{"formula": "Sr3Ge2O7", "sg": "I4/mmm, #139", "xc": "SevenNet-0 (machine-learned potential)", "ΘD (elastic) [K]": 515.3}
{"formula": "CsRb3P2F10", "sg": "Pmm2", "xc": "r²SCAN", "ΘD (elastic) [K]": 188.8}
{"formula": "Ca2AuO2I", "sg": "R-3m, #166", "xc": "GGA-PBEsol", "ΘD (elastic) [K]": 242.1}
{"formula": "MoRu5", "sg": "Cmmm", "xc": "GGA-PBEsol", "ΘD (elastic) [K]": 522.5}